DFT results

In2Al5P4As3 (R3m), neutral Al-on-As antisite defect (site 3 of 3), 42-atom host supercell by TASK → computed largest eigenvalue gap in the neighborhood of the Fermi level 0.488 eV, computed gap between the highest occupied and lowest unoccupied levels 0.000 eV
MgNi2Al (Fm-3m), neutral Ni-on-Al antisite defect, 32-atom host supercell by r2SCAN meta-GGA → average outward relaxation of the first-neighbor shell around the defect -0.005 Å, maximum host-atom displacement 0.038 Å
Sr2Pd3 (Cmce), (110) surface plane, 9.7-Å-thick slab by r²SCAN+D3(BJ)-ATM → surface energy σ 1.18 J/m2
RbPbAs (P63mc), neutral Pb vacancy, 24-atom cell, from the pure elements by r2SCAN meta-GGA → ΔEf 2.49 eV